Simulation summary

[r2SCAN+rVV10//rev-vdW-DF2] Si-terminated NbSi2(10-12) with an adlayer of (CH3)3CN, 2.05 nm² cell (remark: not checked against measurements): coverage-dependent average formation energy per adsorbate, θ = 3.9 nm⁻², relative to CH4, NH3 and H2 in the gas phase = 2.46 eV